Calculated properties

With r2SCAN on HSE06 geometries, we obtain for Sc on Si's site next to a vacancy of C in 4H-SiC in P63mc (4H polytype, charge -2, spin 1/2, on the hexagonal site of C and the quasi-cubic site of Si, about Cs symmetry, nucleus: Si with 3 C at 1.90 to 1.95 Å, 2.73 Å from the atom with the most spin, mean of 2 alike) (remark: the isotropic part lacks core polarization) an isotropic ²⁹Si hyperfine parameter A_iso of -285 MHz and an A_dip(²⁹Si) (A∥ = A_iso + 2A_dip) of -26.0 MHz.
Calculations on the Li-Au pair (Li_i–Au_Si) in diamond cubic Si (charge -1, spin 1/2, about C1 symmetry, nucleus: Si with 3 Si at 2.32 to 2.36 Å, 1 Au at 2.41 Å and 1 Li at 2.69 Å, 3.81 Å from the atom with the most spin) with DD-PBE0 on HSE06 geometries (remark: rough, as it's sensitive to the k-mesh; the isotropic part lacks core polarization) yield an isotropic ²⁹Si hyperfine parameter A_iso of -24.3 MHz and an A_dip(²⁹Si) (A∥ = A_iso + 2A_dip) of -7.29 MHz.